First-principles data

Q: What does GGA-PBE give for WMo in R-3m (at 12 GPa)?
A: The volume per atom is 15.6 Å³/atom.